DFT results

DFT (r2SCAN) predicts that a (100) film of Sr2CoPtO6 (about 8 Å thick, with S for the outermost O) has a density of electronic states g(E) within roughly 0.2 eV on either side of the Fermi level of 0.254 states/eV per atom, a degree of spin polarisation around E_F of -6.68 % and a largest atomic spin magnetic moment of 2.596 Bohr magnetons.